At the r²SCAN level, Ti3Cu2Ga in P4/mmm shows a resistivity times mean free path along worst axis of 41.2 ×10⁻¹⁶ Ω m².
According to r²SCAN+U, BiCrAsO6 in C2 has a largest spin moment within a sphere of 1.69 μB.